Computed values

Task: estimate the HSE06, as a correction to r2SCAN+rVV10 result for the (010) surface of CdZn2Te3 [Cc].
Answer: ionisation energy by HSE06 5.66 eV and electron affinity by HSE06 3.65 eV

Q: What does HSE06, as a correction to r2SCAN+rVV10 give for a (102)-oriented surface of BaCdPF [P4/nmm]?
A: The ionisation energy by HSE06 is 3.86 eV and the electron affinity by HSE06 at the most stable face is 2.01 eV.

Q: What does HSE06, as a correction to r2SCAN+rVV10 give for the (110) surface of zinc-blende AlP [F-43m]?
A: The ionisation energy by HSE06 is 6.20 eV and the electron affinity by HSE06 is 3.92 eV.

Q: What does HSE06, as a correction to r2SCAN+rVV10 give for a (112)-oriented surface of Sr2CuTeO6 [I4/m] (remark: a learned potential puts a cut that couldn't be used 0.10 J/m² lower)?
A: The ionisation energy by HSE06 is 7.54 eV and the electron affinity by HSE06 is 4.42 eV.

Task: estimate the HSE06, as a correction to r2SCAN+U+rVV10 result for a (100)-oriented surface of perovskite NdCrO3 (against: GaAs) (remark: 4f levels left out).
Answer: ionisation energy by HSE06 6.45 eV and electron affinity by HSE06 2.04 eV

Task: estimate the HSE06, as a correction to r2SCAN+rVV10 result for a (100)-oriented surface of cubic BaZrO3 [Pm-3m].
Answer: ionisation energy by HSE06 5.44 eV and electron affinity by HSE06 at the most stable face 0.72 eV

Q: What does HSE06, as a correction to r2SCAN+rVV10 give for a (111)-oriented surface of elpasolite Cs2NaScF6 (remark: about 1.7 eV more on a face of like energy)?
A: The ionisation energy by HSE06 is 7.98 eV and the electron affinity by HSE06 is -1.45 eV.

Q: What does HSE06, as a correction to r2SCAN+rVV10 give for a (0001)-oriented surface of hexagonal perovskite Ba5Ta4O15 (against: ZnO)?
A: The ionisation energy by HSE06 is 5.85 eV and the electron affinity by HSE06 is 1.33 eV.

Task: estimate the HSE06, as a correction to r2SCAN+rVV10 result for a (010)-oriented surface of orthorhombic ZnSnN2 [Pna21].
Answer: ionisation energy by HSE06 6.10 eV and electron affinity by HSE06 4.74 eV

Q: What does HSE06, as a correction to r2SCAN+rVV10 give for the (110) surface of PbSn4Te5 [I4/mmm] (remark: about 0.7 eV more on a face of like energy)?
A: The ionisation energy by HSE06 is 4.03 eV and the electron affinity by HSE06 is 3.68 eV.

Q: What does HSE06, as a correction to r2SCAN+rVV10 give for a (010)-oriented surface of Mg2CdSe3 [Cc]?
A: The ionisation energy by HSE06 is 6.79 eV and the electron affinity by HSE06 is 3.90 eV.

Task: estimate the HSE06, as a correction to r2SCAN result for a (100)-oriented surface of BeCdSi2As4 [I-4].
Answer: ionisation energy by HSE06 5.34 eV and electron affinity by HSE06 3.54 eV

Task: estimate the HSE06, as a correction to r2SCAN+rVV10 result for the (110) surface of SnGeO4 [Cmmm] (remark: from the mean of two faces 0.4 eV apart; about 0.7 eV less on a face of like energy).
Answer: ionisation energy by HSE06 9.17 eV and electron affinity by HSE06 at the most stable face 6.12 eV

Q: What does HSE06, as a correction to r2SCAN+rVV10 give for a (100)-oriented surface of Mg2HgTe3 [Imm2]?
A: The ionisation energy by HSE06 is 6.04 eV and the electron affinity by HSE06 at the most stable face is 4.00 eV.

Q: What does HSE06, as a correction to r2SCAN+rVV10 give for a (001)-oriented surface of RbNdTe4 [P4/nbm] (remark: 4f levels left out)?
A: The ionisation energy by HSE06 is 1.66 eV and the electron affinity by HSE06 at the most stable face is 0.91 eV.

Q: What does HSE06, as a correction to r2SCAN+rVV10 give for a (011)-oriented surface of MnV2O5 [Cmcm]?
A: The ionisation energy by HSE06 is 7.51 eV and the electron affinity by HSE06 at the most stable face is 4.02 eV.

Q: What does HSE06, as a correction to r2SCAN+rVV10 give for a (001)-oriented surface of Li2TcF6 [P42/mnm] (remark: edges about 1.5 eV deeper on a face of like energy)?
A: The ionisation energy by HSE06 is 7.77 eV and the electron affinity by HSE06 at the most stable face is 3.41 eV.

Task: estimate the HSE06, as a correction to r2SCAN+rVV10 result for a (110)-oriented surface of CoNb2O6 [P42/mnm] (remark: about 0.5 eV less on a face of like energy; the crystal distorts in a learned potential).
Answer: ionisation energy by HSE06 7.85 eV and electron affinity by HSE06 at the most stable face 4.79 eV

Q: What does HSE06, as a correction to r2SCAN+rVV10 give for a (0001)-oriented surface of Sn2O3 [R-3]?
A: The ionisation energy by HSE06 is 5.54 eV and the electron affinity by HSE06 is 2.34 eV.

Task: estimate the HSE06, as a correction to r2SCAN+rVV10 result for a (110)-oriented surface of Li2CaGeO4 [I-42m].
Answer: ionisation energy by HSE06 5.91 eV and electron affinity by HSE06 -0.26 eV

Task: estimate the HSE06, as a correction to r2SCAN+rVV10 result for a (010)-oriented surface of CuGe2P3 [Cc].
Answer: ionisation energy by HSE06 4.97 eV and electron affinity by HSE06 4.31 eV

Task: estimate the HSE06, as a correction to r2SCAN+rVV10 result for a (001)-oriented surface of Hg3BeTe4 [I-42m] (against: water) (remark: about 0.5 eV more on a face of like energy).
Answer: ionisation energy by HSE06 5.01 eV and electron affinity by HSE06 4.00 eV

Task: estimate the HSE06, as a correction to r2SCAN+rVV10 result for the (11-20) surface of 8H-ZnS [P63mc].
Answer: ionisation energy by HSE06 6.77 eV and electron affinity by HSE06 at the most stable face 3.33 eV
Measurements on ZnS (cubic, F-43m) find an electron affinity of 3.9 eV (298 K). Measurements on ZnS (phase not stated) find an ionisation energy of 7.5 eV (photothreshold).

Q: What does HSE06, as a correction to r2SCAN+rVV10 give for a (0001)-oriented surface of AlSiTe [R-3m]?
A: The ionisation energy by HSE06 is 4.83 eV and the electron affinity by HSE06 at the most stable face is 3.33 eV.